DFT results

a search for hops corrected in HSE06 (with a learned potential, which alone relaxed some or all structures) predicts that Mg₃Mn₂O₆ (C2/m) (ion: Cu, by: interstitial, directions: 1) has an Em (Cu_i, lowest-barrier path, HSE06) of 1.89 eV.